First-principles data

At the ωB97M-V//r²SCAN+rVV10 with a CCSD(T) cluster correction level, the etch step (*N)2(*NH)Si(NH2) + HF(g) → (*N)(*NH)SiF(NH2) + *NH (HF breaking the Si-N back bond (to *N), with a neighbouring group of the surface as the proton's relay) on Si$_3$N$_4$(0001) (β phase) covered by NH$_2$ at 6.0 per nm² and NH at 6.0 per nm² (1.50 nm² cell) (remark: not checked against measurements) shows a product energy with respect to the separated reactants of -0.15 eV.

According to r²SCAN+rVV10//rev-vdW-DF2, the surface step Si(CH$_3$)$_3$(N(C(CH$_3$)(NCH$_3$))(CH$_3$))* → Si(CH$_3$)$_3$* + Me-amd* on Ni(111) (Me-amd: N,N'-dimethylacetamidinate) (remark: not checked against measurements) has a reaction energy with each species adsorbed separately of -0.56 eV.

At the rev-vdW-DF2 on r²SCAN+rVV10 geometries level, the reaction Si-Si + H2 → Si-H + H-Si of one molecule with one Si-Si bond in amorphous SiOₓ with x = 1.75 (modelled as Si40O70) (mean over 2 typical bonds) (remark: the same calculation in r2SCAN+rVV10 missed its lab check on reaction energies; the glass is a bond-switching model; many such bonds gave no path) shows a net reaction energy E$_{rxn}$ (reference: molecule in vacuum and empty glass matrix, negative values favorable) of 0.45 eV.

According to rev-vdW-DF2//r²SCAN+rVV10, the etch step (*O)SiF2(CH3) + HF(g) + NH3(g) → *OH + NH3(g) + SiF3(CH3)(g) (HF breaking the last Si-O back bond, with NH3 as the proton's relay) on hydroxylated α-cristobalite SiO$_2$(101) (4.9 OH/nm², single silanols) (1.63 nm² cell) (remark: not checked against measurements) has a ΣE(isolated products) − ΣE(isolated reactants) of 0.02 eV, a reaction energy ΔE at the most favourable site found (isolated reactants to isolated products) of -0.09 eV, a final-state energy relative to the separated reactants (products still adsorbed) of -1.10 eV and an E(both gaseous products desorbed) − E(both adsorbed) of 1.12 eV.

At the r²SCAN+rVV10//rev-vdW-DF2 level, the reaction NiHCl* + H* → NiCl* + H2* on Al-terminated NiAl(100) (remark: this method puts whole depositions too far uphill) shows a reaction energy with each species adsorbed separately of 1.43 eV.

At the rev-vdW-DF2 level, the reaction Mo(CH2CHCH2)(CO)2* → Mo(CH2CHCH2)(CO)* + CO* on Mo(111) (remark: this method puts whole depositions too far uphill) shows a reaction energy with each species adsorbed separately of 0.06 eV.

According to rev-vdW-DF2//r²SCAN+rVV10, the ligand transfer F* + AlCl(CH3)2 → CH3* + AlFCl(CH3), which hands CH3 to a top Zn atom (originally bonded to 5 F; already with 1 CH3 in place of as many F) on ZnF2(110) (1.65 nm² cell) (remark: not checked against measurements; other bonds change too; the ligand ends on another atom) has an energy change of reaction, separated reactants to products after desorption of 0.11 eV and an energy to desorb the gaseous product of 1.29 eV.

According to r²SCAN+rVV10//rev-vdW-DF2, Si$_2$H$_6$* + Cl* → SiH$_3$SiH$_2$* + HCl* on Si-terminated NbSi$_2$(10$\bar{1}$2) with a Cl precoverage of 9.1 per nm² (1.53 nm² cell) (remark: not checked against measurements; the surface itself rearranges; the layer rearranges into a lower form than its reference; an adsorbed state may be short-lived; it may split as it lands; the layer rearranges into a higher form than its reference, and a lower one may exist; the layer has a lower arrangement that the search missed; the search may have missed a lower arrangement of the layer; may include a further rebuilding of the surface) has a reaction energy with each species adsorbed separately of 1.48 eV.

At the rev-vdW-DF2 on r²SCAN+rVV10 geometries level, the reaction P-O + HBr → P-Br + H-O of one molecule with one P-O bond in Si$_{28}$B$_6$P$_4$O$_{75}$ model of BPSG with three B and two P for every 14 Si (at one 1.58 Å bond picked as typical, with the attacked P bonded to 4 O, and the leaving O to 1 B and 1 P at an angle of 140° to the bond) (remark: the same calculation in r2SCAN+rVV10 missed its lab check on reaction energies; the glass is a bond-switching model; other bonds change too) shows a net reaction energy E$_{rxn}$ (reference: molecule in vacuum and empty glass matrix, negative values favorable) of 0.59 eV.

According to rev-vdW-DF2, the elementary step AlHI* + * → AlI* + H* on Ni$_2$Al$_3$(10$\bar{1}$1) with Al termination (remark: this method puts whole depositions too far uphill) has a reaction energy with each species adsorbed separately of -0.22 eV.

According to HSE06-D3(BJ)//r²SCAN+rVV10, the reaction OH* + tBuOH → OtBu* + H2O (surface group's replacement) on hydroxylated rutile SnO2(110), with 4.7 terminal OH and 4.7 bridging OH per nm² (1.29 nm² cell) (remark: not checked against measurements; sensitive to the slab's thickness) has an energy change on going from the separated reactants to the separated products of 0.04 eV.

At the rev-vdW-DF2 level, the reaction AlCl3* → AlCl2* + Cl* on Al-terminated D023-ZrAl3(110) (remark: this method puts whole depositions too far uphill) shows a reaction energy with each species adsorbed separately of -0.02 eV.

At the HSE06-D3(BJ)//r²SCAN+rVV10 level, the reaction OH* + MeOH → OMe* + H2O (surface group's replacement) on hydroxylated bixbyite Y$_2$O$_3$ (111) bearing 3.1 bridging OH/nm² (1.94 nm² cell) (remark: not checked against measurements; the product isn't quite the equation's) shows a final-state energy with the by-product desorbed, referenced to the isolated reactants of -0.07 eV, an energy change on going from infinitely separated reactants to surface-bound products, before any desorb of -1.13 eV and an energy of desorption of the volatile reaction product of 1.06 eV.

According to RPBE//rev-vdW-DF2, the surface reaction HN(CH$_3$)$_2$(ads) → N(CH$_3$)$_2$(ads) + H(ads) on ScSi(010) with mixed Sc/Si termination (c < a < b) (remark: not checked against measurements) has a reaction energy with each species adsorbed separately of -0.32 eV.

According to rev-vdW-DF2 on r²SCAN+rVV10 geometries, the reaction C-C + HBr → C-Br + H-C of one molecule with one C-C bond in amorphous carbon hydrogenated to 36 at.% H (model composition C$_{96}$H$_{54}$) (at one 1.57 Å bond picked as typical, with the attacked C bonded to 1 H and 3 C, and the leaving C to 4 C at angles of 98°, 104° and 121° to the bond) (remark: the same calculation in r2SCAN+rVV10 missed its lab check on reaction energies; the glass is a bond-switching model; the product is barely a minimum) has a net reaction energy E$_{rxn}$ (reference: molecule in vacuum and empty glass matrix, negative values favorable) of 4.04 eV.

At the r²SCAN+rVV10//rev-vdW-DF2 level, the reaction iPr-amd* → CH3CH(CH3)NC(CH2)NCH(CH3)CH3* + H* on Al/Cu-terminated η2-CuAl(001) (axes b < c < a) (iPr-amd: N,N'-diisopropylacetamidinate) (remark: not checked against measurements) shows a reaction energy with each species adsorbed separately of 0.39 eV.